Simulation summary

compound & space group & theory & result \\
\hline
orthorhombic Ir$_2$RhSnY$_3$Zn$_2$ & Amm2, #38 & r²SCAN & wavelength at the reflectance minimum 500 nm; reflectance at the dip 51 % \\
tetragonal ScRh$_5$Al$_4$ intermetallic & P4/mmm, #123 & r²SCAN & absorption cross section per particle volume (C$_{abs}$/V) for a small sphere immersed in water, 400 to 700 nm 17 μm²/μm³; absorption cross section per particle volume (C$_{abs}$/V) for a small sphere immersed in water, 700 to 1350 nm 6.4 μm²/μm³ \\
orthorhombic Mg$_2$NiIn$_2$ intermetallic & Ibam, #72 & r²SCAN & principal EFG component V$_{zz}$ at the Mg site -1.52 ×10²¹ V/m²; (V$_{xx}$ − V$_{yy}$)/V$_{zz}$ at the Mg site 0.91; absolute value of the nuclear quadrupole coupling constant of magnesium 7.30 MHz; highest Mg NQR frequency 1.96 MHz; principal EFG component V$_{zz}$ at the Ni site 1.78 ×10²¹ V/m²; (V$_{xx}$ − V$_{yy}$)/V$_{zz}$ at the Ni site 0.09 \\
monoclinic barium zinc silicide (Ba$_3$ZnSi$_2$) & P2$_1$/c, #14 & r²SCAN & band gap pressure coefficient -56.0 meV/GPa; calculated dE_g/d ln V 1.45 eV; calculated V(∂E$_g$^dir/∂V) 1.23 eV; bulk modulus of elasticity 25.9 GPa \\